Simulation summary

PBE0+SOC run on Ga7Sb5As2 (space group R3m, no. 160), at 2 GPa finished: atomic volume = 26 A^3/atom
PET-OMat-S (machine-learned potential) run on Sc2Zr2CoNiZn2 (space group I4mm, no. 107) finished: atomic volume = 17 A^3/atom